compound & space group & case & theory & remark & result \\
\hline
SrGa$_{2}$As$_{2}$ & P6$_{3}$/mmc & - & PBEsol & without LO-TO splitting & highest zone-center phonon frequency 268 cm⁻¹ \\
Ti$_{3}$Re$_{8}$Al & P3m1 & (0001) plane strained biaxially by +3% & PET-OMat-S (machine-learned potential) & - & volume 16.8 Å³ per atom \\
RbBeP & P6$_{3}$/mmc & - & PBEsol+D3 & - & formation energy -0.40 eV per atom \\
InAl$_{3}$N$_{3}$Sb & Cm & - & AM05 & - & density of states within about 0.2 eV of the Fermi level 0.226 states/eV per atom \\